Computed values

## gas-phase reaction SF4 → SF3 + F
PBE0-D3(BJ) results
S-F bond distance to the departing ligand in the reactant complex: 1.651 Å
overall Wiberg-Mayer bond order between the leaving ligand and the rest of the complex: 0.60
relaxed stretching force constant of the bond being broken: 314 N/m
Bader fragment charge of the leaving ligand before dissociation: -0.67 e
bond snapping energy (electronic, unrelaxed fragments): 459 kJ/mol